formula, system, functional, remark, result
isolated HfO2(011) slab of 5 cation layers cleaved from the bulk polar orthorhombic Pmn21 phase, "indices referred to a 3.4 × 5.1 × 3.8 Å cell, clean surfaces, faces labeled by the as-cut polarization", r2SCAN+rVV10, "not checked against measurements; the film left that phase as it relaxed, and what it became depends on the search", ECoN in cation layer 1 (numbered from the positive face of the polarization) 5.8; ECoN in cation layer 2 (numbered from the positive face of the polarization) 6.7; ECoN in cation layer 3 (numbered from the positive face of the polarization) 6.7; ECoN in cation layer 4 (numbered from the positive face of the polarization) 6.7; ECoN in cation layer 5 (numbered from the positive face of the polarization) 5.8
unsupported (111) nanosheet comprising 3 cationic layers of orthorhombic Pca21-ZrO2, "polar c axis, 4 O replaced with F (2 F per O) on each face of a 46 Å² surface cell", r2SCAN+rVV10, not checked against measurements; it may have no barrier to the lower form; only metastable, ECoN in cation layer 1 (numbered from the positive face of the polarization) 6.4; ECoN in cation layer 2 (numbered from the positive face of the polarization) 6.4; ECoN in cation layer 3 (numbered from the positive face of the polarization) 6.4
unsupported (100) nanosheet comprising 8 cationic layers of orthorhombic Pca21-Hf0.5Zr0.5O2, "polarization along c, alternating Hf and Zr planes, 2 O per 26 Å² cell on each surface replaced by 2 F each", r2SCAN+rVV10, not checked against measurements, ECoN in cation layer 1 (numbered from the positive face of the polarization) 6.6; ECoN in cation layer 2 (numbered from the positive face of the polarization) 6.8; ECoN in cation layer 3 (numbered from the positive face of the polarization) 6.8; ECoN in cation layer 4 (numbered from the positive face of the polarization) 6.8; ECoN in cation layer 5 (numbered from the positive face of the polarization) 6.8; ECoN in cation layer 6 (numbered from the positive face of the polarization) 6.8